Fe2CoNi in P4/mmm
functional: EAM (force field)
remark: doubtful: it relaxed to a cell whose proportions differ from the given one's by over 8%; without LO-TO splitting
ω_max(Γ): 284 cm^-1

wurtzite InSb
functional: r²SCAN+SOC
Hill-averaged shear modulus G_H: 21.90 GPa
VRH-averaged elastic modulus E: 56.46 GPa
elastic stiffness c11: 77.18 GPa
elastic stiffness c12: 33.02 GPa
elastic stiffness c13: 23.08 GPa
elastic stiffness c33: 88.61 GPa
experimental value: InSb (F-43m): shear modulus = 23 GPa (isotropic average); InSb (zincblende, F-43m): Young's modulus = 61.9 GPa (isotropic polycrystal average)

CdV2P4O14 in P-1
functional: PBE+U
max. atomic spin moment m_s: 1.529 Bohr magnetons

YSc2N3 in Immm, ε_[100] = -0.5%, uniaxial
functional: PBEsol
remark: without LO-TO splitting
ω_max(Γ): 553 cm^-1

Sc5InN6 in P2/m
functional: PBE
m_h* (harmonic average over directions): 0.443 m₀
Hill-averaged shear modulus G_H: 134.9 GPa
VRH-averaged elastic modulus E: 328.0 GPa

Fe6CoPd in Amm2
functional: SCAN
remark: doubtful: it includes the strain energy of another functional's geometry
ΔH_f: -0.10 eV/atom

L12 Pt3In in Pm-3m, +1.6% biaxial strain in the (111) plane, other dimensions held
functional: LDA
calculated band-gap energy: 0.00 eV
experimental value: unstrained Pt3In (Cu3Au type, Pm-3m): band gap = 0 eV (a metal, no gap)

Co9Ag2Cu in Pm, strained +3% in shear between [100] and [010]
functional: PBEsol
average nearest-neighbour interatomic distance: 2.412 Å
shortest bond length from Cu to its first coordination sphere: 2.425 Å
longest center-to-vertex distance in the Cu coordination polyhedron: 2.820 Å